First-principles data

compound	space group	theory	transverse acoustic velocity v_T in polycrystalline form [km s⁻¹]	Debye temperature from elastic constants [K]
Ca4IrLa4Ru	I4/mmm	PBEsol	1.971	200.4
Al2Ga3Lu	P-3m1	PBEsol	2.597	330.1
Br3ClLi2Zn	Cm	SG4	1.347	150.8
AgAlCuPt	Pmmm	PBEsol	2.084	288.8
Cd3PbTe4	Cm	PBEsol	1.109	114.8
AgAl3Cu2O6	C2/m	r2SCAN	3.803	582.8
Pb5SnTe6	P-31m	PBEsol	1.600	164.9
CdHgSe3TeZn2	P1	PET-MAD-S 1.6 (machine-learned potential)	1.801	199.8
ZrPdPt7	Fmm2	PET-OMat-S (machine-learned potential)	2.026	269.2
CdMgS2SeSn	Cm	PET-OMat-S (machine-learned potential)	2.300	271.5
BeMgP4Si2	I-4	LDA	4.435	558.5
AuCu3In8	Pm-3m	PET-OMAD-S (machine-learned potential)	1.668	201.7
CoSiSn	F-43m	PET-OMAD-S (machine-learned potential)	2.523	336.6
CoTi3	Immm	PBEsol	3.092	424.6
AlGa3Sb2SnTe	Cm	PET-OMAD-S (machine-learned potential)	2.157	232.5
Sc4SeTe7	Cm	PET-OMat-S (machine-learned potential)	1.982	220.4
FrH3KRb	C2/m	PET-MAD-S 1.6 (machine-learned potential)	1.655	179.3
AsCu3KPRb2	R3m	PET-MAD-S 1.6 (machine-learned potential)	1.770	198.5
GeO8SrV2	C2/m	PBEsol	3.091	426.8
GaAl3Sb4	Cm	r2SCAN	2.670	286.2
Co3PdRh	Cmmm	PET-OMat-S (machine-learned potential)	2.976	425.3
AuCaMnSi2	I-4m2	PBEsol	2.787	356.6
AlCd2N4P	Pmn2_1	PBEsol	3.572	519.8
Zn2Hg2SSeTe2	Fmm2	PBEsol	1.653	183.7
In2GaAl2As5	I-4m2	PBEsol	2.639	300.0
Hf2O6PbSn	R3m	SevenNet-0 (machine-learned potential)	2.385	324.6
C3Cr4NTi4	I4mm	MACE-MPA-0 (machine-learned potential)	5.110	764.1
AgC6Cu2K3	C2/m	PET-MAD-S 1.6+D3(BJ) (machine-learned potential)	2.509	296.3
P4RuSn4	P1	PBEsol	2.961	351.2
In4BiP3	P-43m	PET-OMAD-S (machine-learned potential)	2.036	223.0
Ag5AuCa3Mg3	Cm	PET-OMat-S (machine-learned potential)	1.747	203.9
Ru4NiPd3P4	P-43m	BEEF-vdW	2.951	405.4